Q: What does RPBE//rev-vdW-DF2 give for MoOCl₃ adsorbed on the Mo(110) surface precovered with 3.6 × 10^14 C₂H₅/cm² (periodic surface cell of 1.12 square nanometres) (remark: the same calculation in rev-vdW-DF2 missed its lab check on clean surfaces; it may split as it lands)?
A: The surface binding energy of the adsorbate, E_b (negative if bound) is -2.04 eV.

Task: estimate the r²SCAN+rVV10//rev-vdW-DF2 result for (CH₃)₂NNH₂ on F/Ru(0001) at an F precoverage of 11.8 atoms/nm² (periodic surface cell of 1.02 square nanometres) (remark: the same calculation in rev-vdW-DF2 missed its lab check on clean surfaces).
Answer: surface binding energy of the adsorbate, E_b (negative if bound) -2.29 eV and ΔE_ads relative to the clean surface (positive = weaker adsorption) -0.23 eV

Task: estimate the HSE06-D3//r²SCAN+rVV10 result for adsorbed O₃ on Ge(110):H with every surface Ge site bearing one H (0.74 intact molecules per nm²) (remark: not checked against measurements; the gap nearly closes, so it's sensitive to the cell and method; at best metastable, as a reacted form is lower in r2SCAN+rVV10).
Answer: adsorption energy, negative when adsorption is favourable -0.11 eV

Task: estimate the HSE06-D3//r²SCAN+rVV10 result for adsorbed F₂ on Si(111):Cl with every surface Si site bearing one Cl (0.87 intact molecules per nm²) (remark: not checked against measurements; at best metastable, as a reacted form is lower in r2SCAN+rVV10).
Answer: adsorption energy, negative when adsorption is favourable -0.03 eV

Q: What does r²SCAN+rVV10 give for OH adsorbate on OCH₃-modified α-cristobalite SiO₂(101) (OCH₃: 4.9 nm⁻²) (0.61 intact molecules per nm²) (remark: not checked against measurements; at best metastable, as a reacted form is lower in r2SCAN+rVV10)?
A: The adsorption energy, negative when adsorption is favourable is -0.31 eV.

Q: What does r²SCAN+rVV10//rev-vdW-DF2 give for Si₂H₆ at Si-terminated MoSi₂(112) (tetragonal polymorph) precovered by 9.7 CO per nm² (periodic surface cell of 1.24 square nanometres) (remark: the same calculation in rev-vdW-DF2 missed its lab check on clean surfaces; the surface itself rearranges; the layer has a lower arrangement that the search missed; may include a further rebuilding of the surface)?
A: The surface binding energy of the adsorbate, E_b (negative if bound) is -0.35 eV and the ΔE_ads relative to the clean surface (positive = weaker adsorption) is 0.03 eV.

Q: What does optB88-vdW//rev-vdW-DF2 give for H₂ adsorbed on Al/Cu-terminated η2-CuAl(001) (axes b < c < a) (remark: the same calculation in rev-vdW-DF2 missed its lab check)?
A: The surface binding energy of the adsorbate, E_b (negative if bound) is -0.06 eV.

Task: estimate the RPBE//rev-vdW-DF2 result for AlF adsorbed on the (101̄1) facet of Ni₂Al₃ with Al as the terminating layer (remark: the same calculation in rev-vdW-DF2 missed its lab check).
Answer: surface binding energy of the adsorbate, E_b (negative if bound) -1.98 eV and formation energy, ΔE_form, using solid Al, HF gas and H₂ gas as references -1.92 eV

Task: estimate the rev-vdW-DF2//r²SCAN+rVV10 result for EtSH adsorbed on bare tetragonal SrTiO3(001), TiO2-ended (0.83 intact molecules per nm²) (remark: not checked against measurements; the real surface's reconstruction is left out).
Answer: adsorption energy, negative when adsorption is favourable -0.91 eV

Task: estimate the RPBE-D3//r²SCAN+rVV10 result for SiMe2(NMe2)2 adsorbed on bare β-Si3N4(0001) (coverage 0.67 per nm², intact) (remark: not checked against measurements; the surface is metastable, as it has a lower form; at best metastable, as a reacted form is lower in r2SCAN+rVV10).
Answer: adsorption energy, negative when adsorption is favourable -3.07 eV

Task: estimate the HSE06-D3//r²SCAN+rVV10 result for CF adsorbed on bare monoclinic HfO2(-111) (coverage 0.76 per nm², intact) (remark: not checked against measurements; at best metastable, as a reacted form is lower in r2SCAN+rVV10; a bond of the surface opens).
Answer: adsorption energy, negative when adsorption is favourable -2.67 eV

Task: estimate the rev-vdW-DF2 result for SiH₃CH₃ adsorbed on Si-terminated IrSi(011) (b < a < c) precovered with 8.9 Cl nm⁻² (periodic surface cell of 1.57 square nanometres) (remark: this method missed its lab check on clean surfaces).
Answer: surface binding energy of the adsorbate, E_b (negative if bound) -0.26 eV